Computed values

When Cu4Sc3Ge2 [No. 189] is calculated with r²SCAN, the principal EFG component Vzz at the Sc site is -1.50 ×10²¹ V/m², the quadrupole asymmetry parameter for scandium is 0.40, the Sc NQCC (absolute value) is 7.96 MHz, the frequency of the uppermost Sc NQR line is 1.68 MHz, the principal EFG component Vzz at the Ge site is -7.98 ×10²¹ V/m² and the quadrupole asymmetry parameter for germanium is 0.00.